zinc blende BN by DFT (LDA) => bulk modulus 394 GPa [experimental value: bulk modulus = 369 GPa (cubic)]
Ti₂N₂O [Cmc2₁, no. 36] by MACE-MPA-0 (machine-learned potential) => bulk modulus 70 GPa
Ag3ClF2 [I4/mmm] by DFT (PBE) (remark: doubtful: the cell is unstable against strain in DFT) => bulk modulus 49 GPa
rock salt NaBr by DFT (PBE) => bulk modulus 19 GPa [experimental value: bulk modulus = 19.9 GPa (298 K)]
MoSeTe [R3m] by PBE+D3(BJ) => bulk modulus 55 GPa
LuInGaAlO6 [Cm] by SevenNet-0 (machine-learned potential) => bulk modulus 108 GPa
cubic BaSnO3 [Pm-3m] by DFT (r2SCAN) => bulk modulus 158 GPa [experimental value: bulk modulus = 146 GPa (cubic, ceramic)]
ordered Sn₀.₂₅Si₀.₅Ge₀.₂₅O₂ [C2, no. 5] by DFT (PBEsol) => bulk modulus 14 GPa
Co₂GaAs [P2₁, no. 4] by SevenNet-l3i5 (machine-learned potential) => bulk modulus 153 GPa
Ga₂Ge₂O₇ [C2/c, no. 15] by SevenNet-l3i5 (machine-learned potential) => bulk modulus 91 GPa
Cd3SSeTe [Imm2] by PET-OMAD-S (machine-learned potential) => bulk modulus 49 GPa
CaMg₃Cl₈ [C2/m, no. 12] by PET-MAD-S 1.6+D3(BJ) (machine-learned potential) => bulk modulus 24 GPa
Pd₂Ni₃ [I4/mmm, no. 139] by MEAM (force field) => bulk modulus 187 GPa
ordered Ta₀.₂₅Nb₀.₇₅As₀.₂₅P₀.₇₅ [Cm, no. 8] by PET-OMat-S (machine-learned potential) => bulk modulus 184 GPa
TaNbVN₃ [Amm2, no. 38] by PET-OMAD-S (machine-learned potential) => bulk modulus 307 GPa
ordered InP₀.₅As₀.₂₅Sb₀.₂₅ [Cm, no. 8] by PET-OMat-S (machine-learned potential) => bulk modulus 47 GPa
FeRu₃ [Pm-3m, no. 221] by DFT (PBEsol) => bulk modulus 296 GPa
PtNi₂CuAl₆ [P3m1, no. 156] by PET-OMat-S (machine-learned potential) => bulk modulus 127 GPa
TiSnGe₄O₁₂ [C2, no. 5] by SevenNet-l3i5 (machine-learned potential) => bulk modulus 80 GPa
InGaSe2 [P-3m1] by DFT (LDA) => bulk modulus 30 GPa
L12 Pd₃Pt [Pm-3m, no. 221] by WC => bulk modulus 227 GPa
Sc₂ZnGeO₆ [R3, no. 146] by SevenNet-l3i5 (machine-learned potential) => bulk modulus 115 GPa
ZnO [F-43m] by rigid-ion Morse (force field) => bulk modulus 152 GPa [experimental value: ZnO (zincite, P63mc): bulk modulus = 138.9 GPa (polycrystal, 298 K, isothermal, 99% dense, ultrasonic interferometry)]
GaAlSe3 [Cc] by MACE-MPA-0 (machine-learned potential) => bulk modulus 32 GPa